Simulation summary

Q: What does HISS give for a neutral Si vacancy (site 3 of 4) in Ge5Si4C (Cm) (30-atom cell)?
A: The average DOS within approximately ±0.4 eV of the Fermi level is 0.225 states/eV per atom.

Q: What does SCAN give for Si8C6SnGe (Pm, No. 6)?
A: The average DOS within approximately ±0.4 eV of the Fermi level is 0.137 states/eV per atom.

Q: What does HSE06 give for CaLaRh2 (P4/mmm)?
A: The average DOS within approximately ±0.4 eV of the Fermi level is 0.315 states/eV per atom.

Q: What does r2SCAN give for the neutral Mg self-interstitial in Mg3Y3Au2Al (P-62m, No. 189) (periodic cell with 27 atoms)?
A: The average DOS within approximately ±0.4 eV of the Fermi level is 0.500 states/eV per atom.